Computed values

HSE06 gives CaAl2Te4 (space group I422) a calculated least direct gap of 2.17 eV.